Computed values

compound	space group	case	theory	quadrupole coupling eQVzz/h of ²⁷Al [MHz]	net spin on the atom (in its Voronoi cell) [electrons]
wurtzite AlN	P63mc	Si on Al's site next to a vacancy of Al, charge 0, spin 1, about C1 symmetry, nucleus: Al with 4 N at 1.87 to 1.89 Å, 1.89 Å from the atom with the most spin	DD-PBE0 on HSE06 geometries	3.80	0.004